Computed values

crystal  symmetry  system  method  minimum eigenvalue of the acoustic tensor at 8.8% tensile strain [GPa]
tin disulfide  P-3m1  1T polytype, uniaxial tension along [0001], all other stress components relaxed  r²SCAN+rVV10  1.7